Simulation summary

crystal; space group; system; functional; result
iron(III) arsenate; P3₁21, trigonal; -; r2SCAN+rVV10; "shear elastic modulus 14 GPa; elastic modulus (E) 37 GPa"
Ni2V2O7; P21/c; -; HSE; calculated band gap Eg 3.69 eV
TmV₁₇B₃₆; P6/mmm, hexagonal; -; GGA-PBEsol; volume per atom 7.8 Å^3/atom
Mn₁₃(As₃O₆)₄(OH)₁₄; P1̄, triclinic; -; r2SCAN+U+rVV10; E_exfol 12.8 meV/Å²
Ba₄Mg₃AsO; I4/mcm, tetragonal; -; r2SCAN+rVV10; bulk modulus B 24 GPa
LaIn3; Pm-3m; -; MS2; magnetic moment per atom 0.00 μB per atom
Be₂₇PoS₂₆; P3m1, trigonal; (112̄0) slab; r²SCAN; surface energy 0.62 J/m2
HfW₇; Im3̄m, cubic; -; r²SCAN; "density 18.64 g/cm^3; formation energy with respect to competing phases 80 meV/atom; atomization energy per atom 7.75 eV/atom; DOS(EF) 0.33 per eV per atom"
In(IO3)3; R-3; -; r²SCAN; magnetic moment per atom 0.00 μB per atom
YPd₂Ga; P6₃/mmc, hexagonal; (101̄6) slab; GGA-PBEsol; surface energy 1.43 J/m2
KAg₃Ru₂(SO₄)₆; P1̄, triclinic; (21̄0) slab; r²SCAN; ionization potential (IP) 7.02 eV
Ge3Te2O12; P213; (100) surface; r²SCAN; ionization potential (IP) 7.99 eV
TiGe₃O₈; C2/m, monoclinic; -; r²SCAN; calculated Eg (direct) 2.42 eV
Cs₄Zn₃As₂S₂; Cccm, orthorhombic; -; HSE06+D3; magnetic moment per atom 0.00 μB per atom
Ac₅Sb₄F₃; P1̄, triclinic; -; r²SCAN; magnetic moment per atom 0.00 μB per atom
ordered In₀.₈Al₀.₂As; C2, monoclinic; (112̄) slab; r²SCAN; surface energy 0.62 J/m2